With ωB97X-D3(BJ), we obtain for the exchange reaction Ti(CH3)2F2(g) + Al(CH3)3(g) → Ti(CH3)3F(g) + Al(CH3)2F(g) a d(Ti–C) of the new bond in the first product of 2.05 angstrom, a Mayer bond order of the new Ti-C bond in the first product of 1.10, a Ti Hirshfeld charge (first product) of 0.61 e, an interatomic distance R(Al-F) of the newly created bond in the second product of 1.67 angstrom, a Mayer bond order (MBO) of the newly formed Al–F bond in the second product of 1.06 and a Hirshfeld charge on Al in the second product of 0.65 e.

With ωB97X-D3(BJ), we obtain for the transition state of the gas-phase protolysis TiCpCl3 + CH3OH → Ti(CH3O)Cl3 + CpH (reaction path with spin multiplicity 1) a r_Ti–C (breaking bond) of 2.45 angstrom, a Ti–C Mayer BO (bond being broken) of 0.71, a r_H–O (breaking bond) of 1.23 angstrom, a H–O Mayer BO (bond being broken) of 0.40, a forming Ti–O bond length of 1.90 angstrom and a Mayer bond order of the incipient Ti···O bond of 0.71.